DFT results

Crystal & Space group & Theory & Magnetic moment [μB per atom] \\
\hline
K5UP4 & #36 & DFT (PBE) & 0.08 \\
NaIn3S4 & #97 & r2SCAN+rVV10 & 0.00 \\
Sc(OH)2Br & #14 & r2SCAN+rVV10 & 0.00 \\
EuNbO4 & C2/c & hybrid DFT (HSE06) & 1.00 \\